First-principles data

When CuPtRhS4 (space group Imma) is calculated with r2SCAN, the highest polar LO phonon frequency is 380 1/cm.
When Tl2HfSe3 (space group P21/m) is calculated with r2SCAN and r2SCAN+rVV10, the highest polar LO phonon frequency is 217 1/cm.